First-principles data

1. the gas-phase ion-pair formation e⁻ + SF4Cl → SF4⁺ + Cl⁻ + e⁻: B2GP-PLYP-D3(BJ)//ωB97X-D3(BJ) (remark: not checked against measurements) thermochemical onset at 0 K 8.35 eV
2. alpha-quartz SiO$_{2}$, S$_{\mathrm{O}}$-V$_{\mathrm{O}}$ pair, overall spin moment 1 μB when the defect charge is +1, 0 μB when it is 0, metastable arrangement when it is 0: HISS + one-dimensional multiphonon theory with HSE06 coupling (remark: one charge is never the lowest (negative U); other routes probably dominate; such values missed their lab check badly, and real capture can be far faster) direct nonradiative multiphonon electron capture cross section at room temperature, initial charge state +1 4.7e-17 cm²
3. PtAl (P213), free-standing 1.69 nm thick (111) film, 24 atomic layers, unlike faces with the top one Pt-terminated and cut 0.87 Å above the next Al layer: PBEsol + non-self-consistent spin-orbit coupling on rescaled r²SCAN geometries Fermi-level DOS per atom 0.271 states/(eV atom)
4. amorphous In-Zn-O with In:Zn = 1:1, O atom (bonded to 1 In and 2 Zn; 2.26 Å from the defect) at an O vacancy holding two H (charge +2; as one H on metal and a hydroxyl; the missing O was bonded to 4 In; nearest metals In at 1.9 Å, In at 2.2 Å, In at 2.3 Å, In at 2.3 Å and Zn at 3.5 Å): LAK on r²SCAN geometries (remark: such values missed their lab check; a learned potential made the glass) ¹⁷O NMR quadrupolar coupling parameter C_Q 3.52 MHz
5. Ca and Nb co-doped wurtzite GaN (33.3% and 16.7% of cation sites, respectively), fully relaxed, single Ga$_{24}$Ca$_{16}$Nb$_{8}$N$_{48}$ SQS: DFT (r2SCAN) (remark: the same calculation in r2SCAN+rVV10 missed its lab check) ε$_{xx}$^∞ (x ⊥ c) 6.02, electronic dielectric constant along [0001] 6.03
6. cyclo[C(C(CH)(CH$_{3}$))CHCHC(CH$_{2}$)CHCH]_ad + O_ad → cyclo[C(C(C)(CH$_{3}$))CHCHC(CH$_{2}$)CHCH]_ad + OH_ad on the (10$\bar{1}$1) surface of Ru: rev-vdW-DF2 (remark: this method missed its lab check) barrier height from the separately adsorbed reactants 1.43 eV
7. cubic BAs, P$_{\mathrm{B}}$ center, +1 charge state with 1 unpaired e⁻, excluding scattering by free carriers: PBEsol (partly with r²SCAN force constants) + T-matrix and Boltzmann transport (remark: the same calculation in r2SCAN missed its lab check on dopants that give free carriers; leaves out scattering by the defect's spin or reorientation; rough, as it's largely extrapolated to long waves; rough, as its electronic state depends on the k-points) κ$_{ph}$ (T = 300 K, n$_{def}$ = 1 × 10²¹ cm⁻³) 38.8 W/m-K
8. zinc blende GaAs, W$_{\mathrm{Ga}}$ center: hybrid DFT (HSE06) (remark: a charge may not be stable) lowest stable charge state -1 e